Computed values

Compound  System  Method  Remark  O 1s BE shift (initial state only) vs. mean O BE of the defect-free film [eV]  Initial-state contribution to the O 1s binding energy shift, referenced to the same atom with no defect present [eV]
melt-quenched amorphous InGaZnO$_4$ (quench rate 3 K/ps)  O atom (bonded to 1 In and 3 Zn; to 1 In and 2 Zn without the defect; 2.57 Å from the defect) at interstitial H (charge -1; as H on metal; nearest metals In at 1.8 Å, Ga at 2.7 Å, Zn at 2.9 Å, Ga at 2.9 Å and In at 2.9 Å)  r²SCAN  not checked against measurements; a learned potential made the glass; usually not the lowest form at this charge; includes a lasting rearrangement of the glass; without the cell's charged background, about 0.2 eV higher per unit of positive charge; with the core hole its sign may differ  -0.24  0.03